compound; symmetry; method; result
cubic NiPdZn₂; Fm-3m; r2SCAN; "Ni-3d N(EF) per eV per Ni atom 0.86; Pd-4d N(EF) per eV per Pd atom 0.30; Zn-3d N(EF) per eV per Zn atom 0.008"
monoclinic Zn₂MnSbO₆; P2₁/m; r²SCAN+U; "b-axis hole effective mass 3.0 m₀; mh* along a 3.1 m₀"
cubic CePdBi; F-43m; HSE06; calculated direct band gap 1.09 eV
monoclinic Y₂Zn₃Al; Cm; r2SCAN; "number of 4d electrons per yttrium atom in filled states 2.5; yttrium 4d band centre (filled states only, Fermi level at zero) -1.94 eV; number of 3d electrons per zinc atom in filled states 9.9; zinc 3d band centre (filled states only, Fermi level at zero) -7.30 eV; number of 3p electrons per aluminum atom in filled states 3.0; aluminum 3p band centre (filled states only, Fermi level at zero) -2.29 eV"
rhombohedral Sc₆Mg₇; R-3m; r2SCAN; "R at λ = 450 nm 45 %; R at λ = 550 nm 52 %; R at λ = 633 nm 56 %; R at λ = 650 nm 56 %"
Ba4IrPt; C2/c; r²SCAN+rVV10; "first-neighbor distance r(Ba–Ir) 2.85 angstrom; first-neighbor distance r(Ba–Pt) 3.04 angstrom"
Ca3Ir3Si8; F-43m; r2SCAN; magnetic moment per atom 0.0 Bohr magnetons per atom
orthorhombic VNiAs; Pnma; r2SCAN; "V-site Vzz -1.50 ×10²¹ V/m²; electric field gradient asymmetry η at the vanadium nucleus 0.49; magnitude of the V quadrupole coupling constant 1.88 MHz; frequency of the uppermost V NQR line 0.394 MHz; Ni-site Vzz 1.41 ×10²¹ V/m²; electric field gradient asymmetry η at the nickel nucleus 0.55"